When the reaction MoOCl4 → MoOCl3* + Cl* at a full inhibitor layer of trimethoxy(propyl)silane (bound by Si(nPr)(OMe)3 → SiC5H13O2* + CH2O* + ½ H2; 2.0 per nm²), less one molecule per cell, on bare W(110) (1.48 nm² cell) is calculated with r2SCAN+rVV10 (remark: an unconfirmed saddle; other bonds change too; the reference layer relaxed to a lower form), the QTAIM charge of the reacting W atom at the transition state is 0.35 e, the QTAIM charge of the reacting Mo atom at the transition state is 1.12 e and the QTAIM charge of the reacting Cl atom at the transition state is -0.62 e.